| formula | space group | system | expt. | functional | remark | result |
|---|---|---|---|---|---|---|
| yttrium nickel borocarbide | I4/mmm | under biaxial strain of +3% in the (110) plane, other dimensions fixed | unstrained YNi2B2C (I4/mmm): band gap = 0 eV (a metal, no gap) | PBEsol | - | computed E_gap 0.00 eV |
| Mg3Cd2Zn3Te8 | Cmm2 | - | - | PBEsol | - | hole effective mass (harmonic mean over directions) 0.263 m0 |
| PbSnSSe | R3m | under biaxial strain of -2% in the (0001) plane | - | PBEsol | - | ΔE vs. the undeformed cell 5.525 meV atom⁻¹; direction-averaged in-plane stress σ_ip (positive for tension) -1.611 GPa |
| In5P2As3 | Imm2 | +1.5% biaxial strain in the (010) plane | - | PET-OMat-S (machine-learned potential) | - | ΔE vs. the undeformed cell 4.199 meV atom⁻¹; direction-averaged in-plane stress σ_ip (positive for tension) 1.545 GPa |
| CaIn2Si2 | P4mm | - | - | PET-OMat-S (machine-learned potential) | - | heat of formation 0.06 eV per atom |
| hafnium titanate | Cm | uniaxially strained by +2% along [010], zero transverse strain | - | PBE | doubtful | hole effective mass (harmonic mean over directions) 8.291 m0 |
| CaZrO2Se | Amm2 | - | - | PBE | - | density ρ 4.286 g/cc; mean nearest-neighbour (NN) spacing 2.371 Å; unit-cell parameter a 5.513 Å; cell parameter along the b axis 5.835 Å; c-axis lattice parameter 5.835 Å; average Zr-site bond length (2 nearest neighbors) 2.062 Å |
| TaWNb2P4 | Amm2 | using the TaWMo2P4 cell parameters | - | r2SCAN | - | electronic density of states near the Fermi level (within about 0.2 eV) 0.280 states/eV per atom |
| 2H-carborundum | P6_3mc | uniaxially strained by -2.25% along [11-20], zero transverse strain | unstrained SiC (4H, P63mc): hole mass = 1 m_e (density-of-states) | rev-vdW-DF2 | - | hole effective mass (harmonic mean over directions) 0.696 m0; ΔE vs. the undeformed cell 8.560 meV atom⁻¹; tension-positive uniaxial stress -11.89 GPa |
| LiNiO6Br | P312 | using the LiNiO6I cell parameters | - | PBE | without LO-TO splitting | ω_max(Γ) 619 1/cm |
| MgSnS2 | - | freestanding sheet, +2% uniaxial strain along the shortest lattice vector | - | r2SCAN | - | computed direct gap E_g,dir 2.122 eV |
| CuAu-ordered InGaSb2 | P-4m2 | - | - | PET-MAD-S 1.6 (machine-learned potential) | - | V/N 31.9 Å³ per atom |
| chalcopyrite ZnSnAs2 | I-42d | - | Young's modulus = 97.7 GPa | WC | doubtful | Hill shear modulus 29.47 GPa; VRH-averaged elastic modulus E 76.93 GPa; elastic stiffness constant C11 89.38 GPa; elastic stiffness constant C12 51.69 GPa; elastic stiffness constant C13 53.74 GPa; elastic stiffness constant C33 96.03 GPa |
| bismuth tellurium chloride | P6_3mc | under biaxial strain of +4.5% in the (0001) plane, other dimensions fixed | - | PBE+D3(BJ) | doubtful | average high-frequency dielectric constant 8.913; isotropically averaged refractive index n(λ → ∞) 2.985 |
| Al2TaNbS8 | C2 | under biaxial strain of -1.5% in the (001) plane | - | HSE06@PBE | - | computed E_gap 2.65 eV |
| Cd3HgSe3Te | P3m1 | - | - | PBEsol+D3(BJ) | - | computed E_gap 0.00 eV |